DFT results

Heusler LiPd2Ga in Fm-3m, (110) surface, 10.5 Å film | PBE | density of states within about 0.2 eV of the Fermi level: 0.349 states/eV per atom